{"compound": "Nb3W3Mo2", "space_group": "Cmm2", "method": "HSEsol", "calculated band gap [eV]": 0.00}
{"compound": "WMo2S2Se4", "space_group": "Cm", "method": "PBE0", "calculated band gap [eV]": 2.28}
{"compound": "NbS2", "space_group": "P-6m2", "system": "at 3 GPa", "method": "LDA", "calculated band gap [eV]": 0.00, "measured": "NbS2 (phase not stated) at ambient pressure: band gap 0 eV (a metal, no gap)"}
{"compound": "MgLaLuO4", "space_group": "Aem2", "system": "at 2 GPa", "method": "SCAN", "calculated band gap [eV]": 4.40}
{"compound": "Al2TeSe2", "space_group": "P1, no. 1", "system": "on the lattice of Ga2TeSe2", "method": "HSE06", "calculated band gap [eV]": 2.95}
{"compound": "VMoNi8", "space_group": "P4/m, no. 83", "system": "+0.8% uniaxial strain along [100]", "method": "PBEsol", "calculated band gap [eV]": 0.00}
{"compound": "Ba2PdNiSb2", "space_group": "P-6m2, no. 187", "system": "+1.2% biaxial strain in the (0001) plane", "method": "HSE06", "calculated band gap [eV]": 0.00}
{"compound": "Zn8SeTe7", "space_group": "Pmm2, no. 25", "method": "LDA", "calculated band gap [eV]": 0.80}